DFT results

K₃OAt (No. 221) | HSE06 | calculated band gap: 1.92 eV
Sr₃ZnAl₃ (No. 12) | r2SCAN | calculated band gap: 0.00 eV
CaGdCuSe₂S (No. 63) | HSE06 | calculated band gap: 1.78 eV
C₁₆H₁₃Br₂ClN₂O₃ (No. 4) | HSE06 | calculated band gap: 4.40 eV
NaH₂I₃ (No. 36) | r2SCAN+rVV10 | calculated band gap: 3.12 eV
V4OF11 (P-1) | HSE06 | calculated band gap: 2.90 eV
Rb₃RuO₃ (No. 63) | r2SCAN | calculated band gap: 1.01 eV
RbLaUS4 (Imma) | HSE06 | calculated band gap: 2.53 eV
K₃Np(PO₄)₂ (No. 11) | HSE06 | calculated band gap: 3.92 eV
URhPO (P4/nmm) | HSE06 | calculated band gap: 0.00 eV
La₆PtSe₅ (No. 12) | HSE06 | calculated band gap: 0.00 eV
RbAuThTe₃ (No. 63) | HSE06 | calculated band gap: 1.54 eV
K₂MnP₂S₆ (No. 14) | HSE06 | calculated band gap: 3.43 eV
La2CeP3 (P-3m1) | r2SCAN+rVV10 | calculated band gap: 0.00 eV
LaCeH₄ (No. 123) | r2SCAN | calculated band gap: 0.00 eV
Sc₆BTe₅ (No. 12) | r2SCAN | calculated band gap: 0.00 eV
Rb₅NdO₄ (No. 59) | HSE06 (remark: 4f levels left out) | calculated band gap: 2.97 eV
Pt₂Zn (No. 139) | r2SCAN | calculated band gap: 0.00 eV
NaLaTi₂O₆ (No. 146) | r2SCAN | calculated band gap: 2.71 eV
PbCuP₂O₇ (No. 14) | r2SCAN+U | calculated band gap: 2.36 eV
Cs₂TaAt₆ (No. 139) | HSE06 | calculated band gap: 0.95 eV
V4Ni2C (Fd-3m) | r2SCAN | calculated band gap: 0.00 eV
Fr2ICl (R-3m) | r2SCAN+rVV10 | calculated band gap: 4.04 eV
C₁₂H₁₆O₃ (No. 2) | r2SCAN+rVV10 | calculated band gap: 2.96 eV
Sr₁₂Bi₄PN₃ (No. 229) | HSE06 | calculated band gap: 0.78 eV
NbFe₄Ni₁₅ (No. 123) | r2SCAN | calculated band gap: 0.00 eV
Bi₄CoFe₃O₁₂ (No. 1) | HSE06 | calculated band gap: 3.03 eV
NaOsTeO₆ (No. 149) | HSE06 | calculated band gap: 2.18 eV
C₃H₁₀N₁₀O (No. 2) | HSE06 | calculated band gap: 4.02 eV
Cs2Pd(SO4)2 (P-1) | HSE06 | calculated band gap: 3.82 eV
CsPuSnTe₃ (No. 11) | HSE06 | calculated band gap: 1.31 eV
NaLiMn(CO₃)(PO₄) (No. 4) | HSE06 | calculated band gap: 2.72 eV